Calculated properties

PET-OMAD-S (machine-learned potential) predicts that Cs₈AgAu₃Bi₄ in C2/m has a shear modulus (Hill average) of 2.87 GPa, a Young's modulus (Hill average) of 8.00 GPa, a highest zone-centre vibration of the computed cell of 166.9 cm⁻¹, an energy of mixing from Cs2AuBi and Cs2AgBi in the Cmcm structure of 0.384 meV/atom, a Poisson's ratio (Hill average) of 0.392 and a longitudinal speed of sound in a polycrystal of 1.584 km/s. PET-OMat-S+D3(BJ) (machine-learned potential) gives Ge₃As₂P in C2/m (remark: doubtful: it relaxed to a cell whose proportions differ from the given one's by over 8%) a shear modulus (Hill average) of 33.78 GPa, a Young's modulus (Hill average) of 79.76 GPa and a Poisson's ratio (Hill average) of 0.181. PBEsol gives ordered Rb₀.₅Na₀.₅Mg₀.₇₅Cd₀.₂₅Bi in Fmm2 a shear modulus (Hill average) of 9.33 GPa, a Young's modulus (Hill average) of 23.71 GPa, a highest zone-centre vibration of the computed cell of 251.0 cm⁻¹, an energy of mixing from RbNaMg2Bi2 and RbNaCd2Bi2 in the P4mm structure of -3.860 meV/atom, a Poisson's ratio (Hill average) of 0.270 and a longitudinal speed of sound in a polycrystal of 2.387 km/s. PET-OMAD-S+D3(BJ) (machine-learned potential) gives Cs₂HgClBr₃ in Immm a shear modulus (Hill average) of 5.85 GPa, a Young's modulus (Hill average) of 16.03 GPa, a Poisson's ratio (Hill average) of 0.369, a longitudinal speed of sound in a polycrystal of 2.378 km/s, a transverse speed of sound in a polycrystal of 1.082 km/s and an elastic Debye temperature of 110.8 K. MACE-MPA-0+D3(BJ) (machine-learned potential) predicts that Na₃Sr₃P₂Sb in P6̄2m has a shear modulus (Hill average) of 26.00 GPa, a Young's modulus (Hill average) of 64.17 GPa, an elastic constant C11 of 73.99 GPa, an elastic constant C12 of 20.58 GPa, an elastic constant C13 of 24.42 GPa and an elastic constant C33 of 75.06 GPa. PET-OMat-S (machine-learned potential) predicts that Li₃TiCo₈Si₄ in Pm3̄m has a shear modulus (Hill average) of 114.9 GPa, a Young's modulus (Hill average) of 283.9 GPa, a highest zone-centre vibration of the computed cell of 521.4 cm⁻¹, an energy of mixing from TiCo2Si and LiCo2Si in the Fm-3m structure of -26.18 meV/atom, a Poisson's ratio (Hill average) of 0.235 and a longitudinal speed of sound in a polycrystal of 7.205 km/s. PET-OMat-S (machine-learned potential) gives HfCo₄As₂ in P4₂/mnm a shear modulus (Hill average) of 74.71 GPa, a Young's modulus (Hill average) of 196.4 GPa, an elastic constant C11 of 234.9 GPa, an elastic constant C12 of 152.2 GPa, an elastic constant C13 of 130.5 GPa and an elastic constant C33 of 294.4 GPa. PET-OMat-S (machine-learned potential) predicts that Ga4PBiSb2 in P-42m has a shear modulus (Hill average) of 28.24 GPa, a Young's modulus (Hill average) of 70.32 GPa, a highest zone-centre vibration of the computed cell of 281.9 cm⁻¹, an energy of mixing from Ga4PBi3 and Ga4PSb3 in the P-43m structure of 4.769 meV/atom, a Poisson's ratio (Hill average) of 0.245 and a longitudinal speed of sound in a polycrystal of 3.873 km/s. HSE06 gives CsAlTe₂ in C2/c a shear modulus (Hill average) of 5.08 GPa, a Young's modulus (Hill average) of 13.02 GPa, a Poisson's ratio (Hill average) of 0.282, a longitudinal speed of sound in a polycrystal of 2.041 km/s, a transverse speed of sound in a polycrystal of 1.124 km/s and an elastic Debye temperature of 106.6 K. MACE-MPA-0 (machine-learned potential) predicts that PdNiAuIn₂ in P3m1 has a shear modulus (Hill average) of 34.89 GPa, a Young's modulus (Hill average) of 93.79 GPa, an elastic constant C11 of 143.1 GPa, an elastic constant C12 of 87.39 GPa, an elastic constant C13 of 61.24 GPa and an elastic constant C33 of 199.8 GPa. SevenNet-l3i5 (machine-learned potential) gives Pd7Cu2 in P-31m a shear modulus (Hill average) of 49.27 GPa, a Young's modulus (Hill average) of 134.3 GPa, an elastic constant C11 of 251.8 GPa, an elastic constant C12 of 129.1 GPa, an elastic constant C13 of 112.8 GPa and an elastic constant C33 of 256.8 GPa. SevenNet-l3i5 (machine-learned potential) predicts that Ba2Mg2AsPO in Cmcm has a shear modulus (Hill average) of 25.70 GPa, a Young's modulus (Hill average) of 63.75 GPa, a highest zone-centre vibration of the computed cell of 281.5 cm⁻¹, an energy of mixing from Ba2Mg2As2O and Ba2Mg2P2O in the I4/mmm structure of -1.904 meV/atom, a Poisson's ratio (Hill average) of 0.240 and a longitudinal speed of sound in a polycrystal of 4.143 km/s. MACE-MPA-0 (machine-learned potential) gives ZrPd₄Zn₅ in P4/mmm (remark: doubtful: the cell is unstable against strain in DFT) a shear modulus (Hill average) of 31.94 GPa, a Young's modulus (Hill average) of 87.61 GPa, an elastic constant C11 of 122.7 GPa, an elastic constant C12 of 109.9 GPa, an elastic constant C13 of 105.1 GPa and an elastic constant C33 of 136.6 GPa. rVV10 gives Mg₂MnI₃Br₃ in P1 a shear modulus (Hill average) of 9.97 GPa, a Young's modulus (Hill average) of 25.72 GPa, a highest zone-centre vibration of the computed cell of 245.5 cm⁻¹, a largest spin moment on one atom of 4.491 μB, an energy of mixing from Mg2MnI6 and Mg2MnBr6 in the P-31m structure of 10.57 meV/atom and a Poisson's ratio (Hill average) of 0.289. SevenNet-l3i5+D3(BJ) (machine-learned potential) gives Na2Li2HfO4 in C2/m a shear modulus (Hill average) of 45.21 GPa, a Young's modulus (Hill average) of 113.0 GPa, a Poisson's ratio (Hill average) of 0.250, a longitudinal speed of sound in a polycrystal of 5.355 km/s, a transverse speed of sound in a polycrystal of 3.092 km/s and an elastic Debye temperature of 449.0 K. PBEsol predicts that Cs2Ti2TeSe3 in P1 has a shear modulus (Hill average) of 6.39 GPa, a Young's modulus (Hill average) of 16.68 GPa, a highest zone-centre vibration of the computed cell of 353.2 cm⁻¹, a largest spin moment on one atom of 0.805 μB, an energy of mixing from CsTiTe2 and CsTiSe2 in the C2/c structure of 2.441 meV/atom and a Poisson's ratio (Hill average) of 0.305.